## Mg4Au3Bi [No. 166]
DFT-r2SCAN results
lattice constant a: 4.650 Å
lattice constant c: 25.83 Å

## rock salt HfC [No. 225], fluorine at the carbon position, 1/16 substitution
DFT-r2SCAN results
lattice constant a: 4.649 Å
mean distance from the doped site to its 6 nearest neighbours: 2.454 Å
change in volume per atom: 0.533 %

## L12 Fe3Ge
DFT-PBEsol results
lattice constant a: 3.597 Å
lab value: a = 3.66 Å (cubic L1_2 (ε1))

## gamma-Nb4N3, iridium at the niobium position (5-fold site), 1/20 substitution
DFT-r2SCAN results
lattice constant a: 4.409 Å
lattice constant c: 8.630 Å
mean distance from the doped site to its 5 nearest neighbours: 2.538 Å
change in volume per atom: 0.771 %